{"formula": "rutile SnO2", "sg": "P42/mnm", "case": "Al at the Sn position next to a missing O atom, charge +2, spin 1/2, about Cs symmetry, nucleus: Sn with 6 O at 2.02 to 2.24 Å, 2.24 Å from the atom with the most spin", "xc": "DD-PBE0 on HSE06 geometries", "remark": "the isotropic part lacks core polarization", "isotropic ¹¹⁹Sn hyperfine coupling constant A_iso [MHz]": 98.8, "axial component b of the tin-119 hyperfine tensor (A∥ = A_iso + 2b) [MHz]": 5.82}
{"formula": "diamond cubic Si", "sg": "Fd-3m", "case": "In on Si's site next to Sn on Si's site, charge 0, spin 1/2, about C3v symmetry, nucleus: Sn with 3 Si at 2.52 Å and 1 In at 2.80 Å, part of the defect and with the most spin", "xc": "PBEsol on HSE06 geometries", "remark": "the isotropic part lacks core polarization", "isotropic ¹¹⁹Sn hyperfine coupling constant A_iso [MHz]": -146, "axial component b of the tin-119 hyperfine tensor (A∥ = A_iso + 2b) [MHz]": -189}
{"formula": "InGaZnO4", "sg": "P2/m", "case": "Sn on In's site next to a vacancy of Ga, Ga and Zn ordered in rows, charge -1, spin 1/2, on the In site with 6 O at a mean 2.19 Å, about C1 symmetry, nucleus: Sn with 6 O at 2.01 to 2.14 Å, part of the defect, 4.86 Å from the atom with the most spin", "xc": "DD-PBE0 on HSE06 geometries", "remark": "the isotropic part lacks core polarization", "isotropic ¹¹⁹Sn hyperfine coupling constant A_iso [MHz]": 9.66, "axial component b of the tin-119 hyperfine tensor (A∥ = A_iso + 2b) [MHz]": -0.41}
{"formula": "baddeleyite-type HfO2", "case": "Sn at the Hf position, charge +1, spin 1/2, about C1 symmetry, nucleus: Sn with 7 O at 2.03 to 2.33 Å, part of the defect, 2.16 Å from the atom with the most spin", "xc": "DD-PBE0 on HSE06 geometries", "remark": "the isotropic part lacks core polarization", "isotropic ¹¹⁹Sn hyperfine coupling constant A_iso [MHz]": 125, "axial component b of the tin-119 hyperfine tensor (A∥ = A_iso + 2b) [MHz]": 4.82}
{"formula": "α-quartz SiO2", "case": "C at the O position next to Sn at the Si position, charge -1, spin 1/2, about C1 symmetry, nucleus: Sn with 3 O at 1.96 Å and 1 C at 2.02 Å, part of the defect, 2.02 Å from the atom with the most spin", "xc": "r2SCAN on HSE06 geometries", "remark": "the isotropic part lacks core polarization", "isotropic ¹¹⁹Sn hyperfine coupling constant A_iso [MHz]": 688, "axial component b of the tin-119 hyperfine tensor (A∥ = A_iso + 2b) [MHz]": -34.7}